Calculated properties

Formula  Symmetry  Method  Bulk modulus [GPa]
Ca3Sc2Ge3O12  Ia-3d  r²SCAN  131
BeGa$_4$S$_7$  C2  r²SCAN  51